Calculated properties

When CuP2 in P21/c is calculated with DFT-r2SCAN, the mean Bader basin volume (Cu) is 13.4 Å³ and the mean Bader basin volume (P) is 17.3 Å³.